{"formula": "C2 Sc1 Ta1(11-20)", "sg": "#166", "case": "4.8 Å film", "xc": "r2SCAN+SOC", "work function φ [eV]": 3.88}
{"formula": "Ag1 Al3", "case": "thin (010)-oriented layer, about 12 Å thick ({110} on the underlying cubic axes)", "xc": "PW91", "work function φ [eV]": 4.24}
{"formula": "Pt1 Ru2(001)", "sg": "#71", "case": "16.5 Å film", "xc": "r2SCAN+D3(BJ)-ATM", "work function φ [eV]": 4.33}
{"formula": "O2 Ti1", "case": "thin (100)-oriented layer, about 9 Å thick, with Te for the outermost O", "xc": "PBEsol", "work function φ [eV]": 4.68}
{"formula": "Al1 Nb1 Ru2(110)", "sg": "#123", "case": "8.7 Å film", "xc": "PBE", "work function φ [eV]": 4.55}
{"formula": "Mo1 Ni2 Pt2 Ti1(010)", "sg": "#8", "case": "6.8 Å film", "xc": "PBEsol", "work function φ [eV]": 4.55}
{"formula": "Zn", "sg": "Fm-3m", "case": "(001) surface, 5.8 Å film", "expt.": "Zn (P63/mmc): work function = 4.28 eV (contact potential)", "xc": "PBE", "remark": "doubtful: the k-mesh, or the interpolation on it, may be too coarse", "work function φ [eV]": 4.33}
{"formula": "Bi2 Ni1 Pd1(11-20)", "sg": "#164", "case": "4.2 Å film", "xc": "PBEsol", "work function φ [eV]": 3.87}
{"formula": "Ir1 O4 V1(100)", "sg": "#65", "case": "9.4 Å film", "xc": "RPBE", "work function φ [eV]": 5.65}
{"formula": "InSbTe3", "sg": "R3m", "case": "sheet, 2 layers", "xc": "PBEsol+D3(BJ)", "remark": "doubtful", "work function φ [eV]": 4.61}
{"formula": "rutile VO2(100)", "case": "13.7 Å film", "expt.": "VO2 (P21/c): work function = 4.81 eV", "xc": "PBE", "work function φ [eV]": 5.78}
{"formula": "Cu1 Ir1(11-20)", "sg": "#187", "case": "8.0 Å film", "xc": "LDA", "work function φ [eV]": 4.93}
{"formula": "TaNbC2", "sg": "P4/mmm", "case": "(110) surface, 4.4 Å film", "xc": "r2SCAN+rVV10", "work function φ [eV]": 3.35}
{"formula": "hR3-CaSi2(10-11)", "case": "12.9 Å film", "xc": "PBE", "work function φ [eV]": 3.90}
{"formula": "Au1 Tl2(101)", "sg": "#140", "case": "6.8 Å film", "xc": "PBE", "work function φ [eV]": 3.59}
{"formula": "Se4 Ta1 W1", "sg": "#59", "case": "2D slab, 2 layers", "xc": "PBE+D3(BJ)", "work function φ [eV]": 5.33}
{"formula": "Mo1 N1 Ti1(100)", "sg": "#119", "case": "8.5 Å film", "xc": "LDA", "work function φ [eV]": 4.08}
{"formula": "1T-PdTe2(10-10)", "case": "10.5 Å film", "xc": "PBEsol", "work function φ [eV]": 4.88}
{"formula": "IrCu5", "sg": "C2/m", "case": "(100) surface, 18.8 Å film", "xc": "PBEsol", "work function φ [eV]": 5.10}
{"formula": "CuO", "sg": "P42/mmc", "case": "(101) surface, 10.1 Å film", "expt.": "CuO (tenorite, C2/c): work function = 5.3 eV", "xc": "BLYP", "work function φ [eV]": 5.24}
{"formula": "Si1 Ta2(101)", "sg": "#140", "case": "7.8 Å film", "xc": "PBEsol", "work function φ [eV]": 4.13}
{"formula": "Al2 Pd1(311)", "sg": "#225", "case": "7.1 Å film", "xc": "PBEsol", "work function φ [eV]": 4.48}
{"formula": "Cr1 Mn3 Te4(10-10)", "sg": "#164", "case": "3.6 Å film", "xc": "PBE", "remark": "not the ground state", "work function φ [eV]": 4.39}
{"formula": "C1 N2 Ta3(010)", "sg": "#44", "case": "13.5 Å film", "xc": "PBEsol", "work function φ [eV]": 4.69}
{"formula": "ZrTiSi2", "sg": "Pmn21", "case": "(010) surface, 6.7 Å film", "xc": "PBE", "work function φ [eV]": 2.67}
{"formula": "Ga1 Mn3(0001)", "sg": "#194", "case": "8.1 Å film", "xc": "LDA", "work function φ [eV]": 5.10}
{"formula": "La1 Lu1", "case": "thin (11-20)-oriented layer, about 11 Å thick", "xc": "optB88-vdW", "work function φ [eV]": 2.25}
{"formula": "1H-CaAlSi(11-20)", "case": "8.4 Å film", "xc": "r2SCAN", "work function φ [eV]": 4.22}
{"formula": "Nb1 P2 Ta1(100)", "sg": "#44", "case": "6.6 Å film", "xc": "HSE06", "work function φ [eV]": 4.84}
{"formula": "Mo1 Si6 W2(001)", "sg": "#21", "case": "6.6 Å film", "xc": "PBEsol", "work function φ [eV]": 4.35}
{"formula": "tetrataenite (NiFe)", "case": "(110) surface, 5.2 Å film", "xc": "r2SCAN", "work function φ [eV]": 4.65}
{"formula": "orthorhombic FeB4(001)", "case": "9.0 Å film", "xc": "LDA", "remark": "doubtful", "work function φ [eV]": 5.66}